At the MACE-MPA-0 (machine-learned potential) level, rhombohedral AlB₄NP₄ (space group R3m) shows a shear modulus (Hill average) of 45.57 GPa, a Young's modulus (Hill average) of 124.0 GPa, an elastic constant C11 of 200.1 GPa, an elastic constant C12 of 101.7 GPa, an elastic constant C13 of 125.4 GPa and an elastic constant C33 of 254.2 GPa.
At the MACE-MPA-0 (machine-learned potential) level, hexagonal FeCoGa (space group P6₃/mmc) shows a shear modulus (Hill average) of 53.85 GPa, a Young's modulus (Hill average) of 146.3 GPa, an elastic constant C11 of 309.7 GPa, an elastic constant C12 of 158.6 GPa, an elastic constant C13 of 79.71 GPa and an elastic constant C33 of 302.8 GPa.
At the PET-OMat-S (machine-learned potential) level, trigonal La₂S₂Te (space group P-3m1) shows a shear modulus (Hill average) of 21.76 GPa, a Young's modulus (Hill average) of 57.44 GPa, an elastic constant C11 of 80.36 GPa, an elastic constant C12 of 48.75 GPa, an elastic constant C13 of 35.27 GPa and an elastic constant C33 of 80.32 GPa.
According to PET-OMat-S (machine-learned potential), orthorhombic Fe₂CoNi₄ (space group Imm2) has a shear modulus (Hill average) of 79.01 GPa, a Young's modulus (Hill average) of 206.1 GPa, a Poisson's ratio (Hill average) of 0.304, a longitudinal speed of sound in a polycrystal of 5.679 km/s, a transverse speed of sound in a polycrystal of 3.014 km/s and an elastic Debye temperature of 450.1 K.